First-principles data

| Compound | Case | Theory | Principal ¹³C hyperfine value (smallest in size) [MHz] | Principal ¹³C hyperfine value (middle in size) [MHz] | Principal ¹³C hyperfine value (largest in size) [MHz] | Core-polarization part of the isotropic ¹³C hyperfine coupling [MHz] |
|---|---|---|---|---|---|---|
| diamond (carbon) | nitrogen–oxygen complex (N<sub>C</sub>–O<sub>C</sub>), charge 0, spin 1/2, about Cs symmetry, nucleus: C with 4 C at 1.53 to 1.55 Å, 2.33 Å from the atom with the most spin, mean of 2 alike | HSE06 | 41.6 | 41.9 | 54.7 | -3.44 |